DFT results

At the LDA level, Al8Pt5Ru3 in Pm-3m shows a ΔH_mix relative to RuAl (Pm-3m) and PtAl (Pm-3m) of -73.76 meV per atom.
According to LAK, Al8Pt3Ru5 in Pm-3m has a ΔH_mix relative to RuAl (Pm-3m) and PtAl (Pm-3m) of -158.1 meV per atom.